DFT results

Calculations on an extra Ti atom in amorphous HfO2 (charge +4, mean over cells) with HSE06 on r2SCAN geometries (remark: not checked against measurements; a learned potential made the glass; a saddle is unconfirmed; a lower path may be missing; may be too low, as a lower state was found) yield a migration barrier over 10 Å from the lowest-energy site of 3.96 eV.
Calculations on interstitial Ag in amorphous La2O3 (total charge 0, sample mean over the set of cells) with r2SCAN+rVV10 on r2SCAN geometries (remark: not checked against measurements; a learned potential made the glass; the glass settles at the lowest site, which raises the barrier; charge or spin leaves the guest in some cells) yield a migration barrier over 10 Å from the lowest-energy site of 2.08 eV.
With PBEsol on r2SCAN geometries, we obtain for an extra Ti atom in organosilicate glass (SiCOH) with one methyl group to each Si (charge +1, mean over cells) (remark: not checked against measurements; the glass is a bond-switching model; a saddle is unconfirmed; an electronic state is unsure; a lower path may be missing) a migration barrier over 10 Å from the lowest-energy site of 1.80 eV.
Calculations on Sb interstitial in a-SiBCN with 8% H (total charge 0, sample mean over the set of cells) with PBEsol on r2SCAN geometries (remark: not checked against measurements; the glass is a bond-switching model; charge or spin leaves the guest in some cells; the guest binds to a flaw of the glass in some cells; may be too low, as a lower state was found) yield a migration barrier over 10 Å from the lowest-energy site of 2.10 eV.
Calculations on interstitial Ni in amorphous MgAl2O4 (total charge +1, sample mean over the set of cells) with HSE06 on r2SCAN geometries (remark: not checked against measurements; a learned potential made the glass) yield a migration barrier over 10 Å from the lowest-energy site of 1.67 eV.
With PBEsol on r2SCAN geometries, we obtain for an extra K atom in amorphous ZnSnO3 (charge +1, mean over cells) (remark: not checked against measurements; a learned potential made the glass) a migration barrier over 10 Å from the lowest-energy site of 2.42 eV.
With PBEsol on r2SCAN geometries, we obtain for interstitial Ga in amorphous LaAlO3 (total charge +3, sample mean over the set of cells) (remark: not checked against measurements; a learned potential made the glass; a lower path may be missing; the glass settles at the lowest site, which raises the barrier) a migration barrier over 10 Å from the lowest-energy site of 3.19 eV.
With PBEsol on r2SCAN geometries, we obtain for a single Mo interstitial in bond-switching amorphous SiO2 of ordinary density (total charge +1, sample mean over the set of cells) (remark: not checked against measurements; the glass is a bond-switching model) a migration barrier over 10 Å from the lowest-energy site of 0.76 eV.